formula  space group  theory  onset of direct absorption at 1 per μm [eV]  calculated onset above band gap [eV]  onset of direct absorption at 10 per μm [eV]  direct absorption at 589 nm [per μm]  efficiency of an ideal solar cell 0.5 μm thick by direct absorption [%]
GdGeSbO6  P312  r²SCAN shifted to the HSE06 gap  5.77  0.34  6.25  0.00  0.0
MoF6 (molybdenum hexafluoride)  Pnma  r²SCAN+rVV10 shifted to the HSE06 gap  5.97  0.12  6.07  0.00  0.0
LiPbVO4  P21/m  r²SCAN+rVV10 shifted to the HSE06 gap  4.47  0.12  4.51  0.00  0.0
Sr6CaMn4O13  P21  r²SCAN+U shifted to the HSE06 gap  3.65  0.01  4.47  0.00  0.7
AgBe4SbO7  P63mc  r²SCAN shifted to the HSE06 gap  5.29  1.03  6.00  0.00  0.0
C22H28Cl6O9  R3m  r²SCAN+rVV10 shifted to the HSE06 gap  5.63  0.07  5.96  0.00  0.0
MgSn(AsO4)2  C2/m  r²SCAN shifted to the HSE06 gap  4.46  0.78  5.61  0.00  0.2
K7SrBi2B15O30  R32  r²SCAN shifted to the HSE06 gap with spin–orbit coupling  4.57  0.03  4.75  0.00  0.0
NaGaSn2Br6  R3  r²SCAN+rVV10 shifted to the HSE06 gap  3.08  0.04  3.46  0.00  3.6
LiAgBa2Br6  P21/c  r²SCAN+rVV10 shifted to the HSE06 gap  5.24  0.77  5.62  0.00  0.0
Cd2GeS4  I-42m  r²SCAN+rVV10 shifted to the HSE06 gap  3.29  0.18  4.00  0.00  2.2
NaCd2GaS4  I-42m  r²SCAN shifted to the HSE06 gap  2.88  0.12  3.92  0.00  6.1
K2Ce(NO3)6  P21/c  r²SCAN shifted to the HSE06 gap  3.23  0.02  3.42  0.00  2.6
C17H19IrOS  P-1  r²SCAN+rVV10 shifted to the HSE06 gap  2.95  0.01  3.61  0.00  3.2
K2ThS3  C2/m  r²SCAN+rVV10 shifted to the HSE06 gap  4.14  0.17  4.28  0.00  0.0
Ba2CmSbO6  R-3  r²SCAN shifted to the HSE06 gap  4.80  0.41  5.40  0.00  0.0
Gd4Si2O7Se3  I41/amd  r²SCAN shifted to the HSE06 gap  3.21  0.15  3.86  0.00  2.7
KFe2(HSeO3)(SeO3)3  P2  r²SCAN+U shifted to the HSE06 gap  3.50  0.06  3.82  0.00  1.3
RbNpVBr6  P-31c  r²SCAN+U+rVV10 shifted to the HSE06 gap  4.37  0.63  4.98  0.00  0.1
CH3KO4S  P21/c  r²SCAN+rVV10 shifted to the HSE06 gap  8.31  0.61  9.36  0.00  0.0
C14H16N2O5S  P-1  r²SCAN+rVV10 shifted to the HSE06 gap  4.13  0.19  4.30  0.00  0.0
Tl2PbBeCl6  R3  r²SCAN+rVV10 shifted to the HSE06 gap  4.88  0.13  5.14  0.00  0.0
K3SbBr6  P21/c  r²SCAN+rVV10 shifted to the HSE06 gap  3.87  0.07  3.95  0.00  0.1
NaTiP2O7  P21/c  r²SCAN+U shifted to the HSE06 gap  3.27  0.16  6.11  0.00  1.1